Calculated properties

[ωB97M-V/SMD//B3LYP-D4] transition state 3 of the Si(GeH3)(OH)2-GeH3 + H2F3⁻ reaction in water (Si–Ge scission pathway, cluster model of SiGe), 3 further explicit waters, etchant at 1 mol/L, associative path; at this point: Si-Ge breaks: WBI of the Si–Ge bond to the leaving group = 0.24, net atomic charge of the silicon centre from intrinsic atomic orbitals = 1.52 e, IAO atomic charge on the departing Ge atom = -0.34 e
[r²SCAN] hcp Ru, substitutional Al dopant (remark: the same calculation in PBEsol missed its lab check): defect relaxation volume = 0.6 Å³, rate of change of formation energy with (001) in-plane biaxial tensile strain = 16 meV/%, strain derivative of the defect formation energy under uniaxial tension along [100] = 6 meV/%
[PBEsol ΔSCF on r2SCAN+rVV10 geometries] dried amorphous SiO2 surface with strained, exposed Si and a free OH density of 1.4 nm⁻², C atom (bonded to H and 2 C; one of 3 alike) of intact adsorbed pyridine, coverage 0.69 per nm² (remark: not checked against measurements; one small patch, and a learned potential made the glass; the surface is metastable, as it has a lower form; less sure, as electrons probably drifted into a level that the hole pulls down): core-level C 1s binding-energy shift (relative to C bonded to H and 2 C in gaseous pyridine, 1.39 and 1.39 Å from its heavy neighbours) = 1.19 eV
[r²SCAN] bixbyite In2O3, Si at an interstitial site: Bader charge on Si for defect charge state q = +4 = 3.30 e
[r2SCAN+rVV10] layered Al-doped Pca2₁ ZrO2, Al on 6.25% of cation sites filling adjacent cation planes ⊥ b in turn, with compensating vacancies on 1.56% of O sites, stress-free, Zr30Al2O63 cell: average volume per cation = 33.80 Å³, average anion off-centering along the polar direction, relative to the fluorite sites = 0.224 Å
[r2SCAN-D4//ωB97X-D3(BJ)] the gas-phase dissociative electron attachment e⁻ + GeHCl2 → GeHCl⁻ + Cl (remark: not checked against measurements): E_th (thermochemical, 0 K) = 1.38 eV
[rev-vdW-DF2] free-standing h-BN monolayer with an H adatom (remark: not checked against measurements): binding energy of the free neutral atom to the sheet (positive if bound) = 0.07 eV
[LAK on r2SCAN geometries] amorphous InGaZnO_x (In/Ga/Zn molar ratio 4/1/1), In atom (bonded to 5 O; 2.87 Å from the defect) at an O vacancy (charge 0; the missing O was bonded to 3 In; nearest metals In at 1.5 Å, In at 1.9 Å, In at 2.9 Å, In at 3.5 Å and In at 3.7 Å) (remark: such values missed their lab check, which had only other elements; a learned potential made the glass; the structure isn't a minimum in HSE06): ¹¹⁵In quadrupole coupling C_Q (eQV_zz/h) = 251 MHz
[harmonic transition-state theory on optB88-vdW//rev-vdW-DF2] CH3N(C)CH2* → CH3NC* + CH2* on Mo(110) (remark: the same calculation in rev-vdW-DF2 missed its lab check on barriers): log10 of the forward rate coefficient in s⁻¹ at 200 °C = 8.1, log10 of the forward rate coefficient in s⁻¹ at 300 °C = 9.1, log10 of the forward rate coefficient in s⁻¹ at 400 °C = 9.8, log10 k_b (s⁻¹ per site, unit coverages) at 300 °C = -1.5
[HSE06-D3(BJ)] β-Si3N4(10-10) with surface densities of 4.5 nm⁻² for NH2 and 4.5 nm⁻² for NH, band of the symmetric N-H stretch of hydrogen-bonded NH2 bonded to Si (6 modes per cell), 1.3 nm² cell (remark: such values missed their lab check in r2SCAN+rVV10): intensity-weighted centroid of the harmonic frequencies = 3466 cm⁻¹
[PBE0-D3(BJ)] gaseous CH3CH(CH3)CH2CH(CH3)CH3: shortest C-H distance = 1.090 Å, maximum C-H bond length = 1.10 Å, shortest C-C bond length = 1.520 Å, r_max(C–C) = 1.53 Å
[r2SCAN+rVV10] slab model of the orthorhombic Pca21 HfO2 (011) surface (free-standing, 8 cation layers), polar axis c, with 4 H2O taken up on each face per 37 Å² cell (remark: not checked against measurements; includes the effect of the field from its faces' net charge): excess normal force per unit width per face along the 5.22 Å cell edge (positive in tension) = -1.52 N/m, half the slab's total excess 2D stress perpendicular to the 5.22 Å lattice vector (tensile positive) = -2.02 N/m, absolute in-plane excess shear stress per surface parallel to the 5.22 Å cell edge = 0.18 N/m